Within r2SCAN, TiGeO4 (space group I-4m2, #119) is found to have an ε∞ of 4.86, a wavenumber of the lowest optical phonon at the Γ point of 195 cm-1 and a highest zone-centre vibrational frequency including the LO shift of 846 cm-1.
Within r2SCAN, Li3Sn (space group P3m1) is found to have a mass per unit volume of 3.25 g cm⁻³, a signed distance to the hull of all other phases (positive above) of 13 meV atom⁻¹, a cohesive energy of 2.42 eV per atom and a DOS at the Fermi level of 0.15 per eV per atom.
Within r2SCAN+rVV10, niobium oxytrifluoride (space group Fmmm, #69) is found to have a mass per unit volume of 4.14 g cm⁻³ and a cohesive energy of 5.71 eV per atom.
Within Boltzmann equation in r2SCAN, PdLu2O4 (space group Cmce, #64) is found to have an off-diagonal fraction κOD/κL at 300 K (BTE, r2SCAN) of 3 %, a κl,avg at T = 300 K (r²SCAN) of 14.4 W m⁻¹ K⁻¹, a κL,max/κL,min at 300 K (r2SCAN, BTE) of 2.35, a smallest principal value of the lattice thermal conductivity tensor at 300 K from the Boltzmann transport equation with r²SCAN of 8.00 W m⁻¹ K⁻¹ and a r2SCAN Boltzmann-equation mean phonon linewidth relative to frequency at 300 K of 1.4 %.
Cd2PbAs2 (space group P-3m1) was studied in r2SCAN+rVV10, where its mass per unit volume equals 7.74 g cm⁻³, its signed distance to the hull of all other phases (positive above) equals -30 meV atom⁻¹, its cohesive energy equals 2.54 eV per atom and its DOS at the Fermi level equals 0.01 per eV per atom.
Within r2SCAN, In2Zr3ScN2 (space group P3m1, #156) is found to have a √⟨v_F²⟩ of 3.56 10⁵ m/s and a plasma frequency anisotropy ωp,mid/ωp,min of 1.9.
Within HSE06, CsCl-type magnesium oxide is found to have a heat of formation of -2.0 eV per atom. In experiments on MgO (Fm-3m), the formation enthalpy is -601.6 kJ/mol.
Within r2SCAN, Li2MoO4 (space group Pmn21) is found to have an ε∞ of 2.83.
cesium tetrathioantimonate (space group I-43m, #217) was studied in r2SCAN, where its heat of formation equals -1.1 eV per atom.
Zr(OH)2F2·5H2O (space group P-1, #2) was studied in r2SCAN, where its ε∞ equals 2.39.
Within PBE, Ba2W3P3 (space group P-6m2) is found to have a mass per unit volume of 8.31 g cm⁻³, a signed distance to the hull of all other phases (positive above) of 14 meV atom⁻¹, a cohesive energy of 5.54 eV per atom and a DOS at the Fermi level of 0.24 per eV per atom.
K2Ba2TeS4 (space group C2/m) was studied in r2SCAN, where its heat of formation equals -1.5 eV per atom.
NbTlOBr4 (space group C2, #5) was studied in vdW-DF-cx, where its magnetic moment equals 0.0 μB/atom.
GaNiBaCs (space group Cmcm, #63) was studied in r2SCAN, where its maximum on-site magnetic moment equals 0.05 μ_B, its magnetization equals 0.02 T and its abs((N_↑ − N_↓)/(N_↑ + N_↓)) at EF equals 27 %.
Within HSE06+D3, ordered W0.5Mo0.5Te2 (space group P-6m2, #187) is found to have a computed electronic band gap of 0.9 eV.
Zr2LiN3 (space group Immm, #71) was studied in HSE06, where its computed direct gap Eg^dir equals 1.70 eV.